DFT results

cubic perovskite potassium manganese trichloride, (111)-plane biaxial strain: -1% by HSE06 hybrid DFT -> average electron effective mass 0.34 m0
In2B3N5 [I-4m2] by HSE06 hybrid DFT -> average electron effective mass 0.30 m0
hexagonal tungstic oxide [P6/mmm], +2% (11-20) biaxial strain, out-of-plane dimension fixed by MS-PBEl -> average electron effective mass 0.26 m0; vs observed: unstrained WO3 (P21/c): electron mass = 0.9 m_e (298 K, approximate value)
YGeNO2 [Imma] by HSE06 hybrid DFT -> average electron effective mass 0.69 m0
CuCNS [P63mc], +1.12% shear strain between [0001] and [11-20] by PBEsol+D3(BJ) -> average electron effective mass 0.84 m0
Ga2GeS5 [Cmcm] by DFT (PBEsol) -> average electron effective mass 0.58 m0
Mn2MgCl6 [C2/m] by rVV10 (remark: not the ground state) -> average electron effective mass 1.83 m0
Ga4CdAs4Se [R3m] by r2SCAN meta-GGA -> average electron effective mass 0.05 m0
rhombohedral perovskite AlBiO3 by DFT (PBEsol) -> average electron effective mass 0.40 m0
Be2Hg3S5 [R3m], uniaxial strain ε = -3% along [0001] by DFT (PBEsol) -> average electron effective mass 0.08 m0
SnTl2Br6 [Fm-3m] by DFT (PBEsol) -> average electron effective mass 0.24 m0
Cd2Pb2SSe3 [Cm], at 1.5 GPa by WC (remark: doubtful) -> average electron effective mass 0.20 m0